When Ru(EtCp)2 adsorbed on 4H-SiC(0001), with one OH on each top Si atom (non-dissociative adsorption, θ = 1.02 nm⁻²) is calculated with HSE06-D3//r²SCAN+rVV10 (remark: not checked against measurements; an idealized termination), the E_ads (negative for stable adsorption) is -0.80 eV.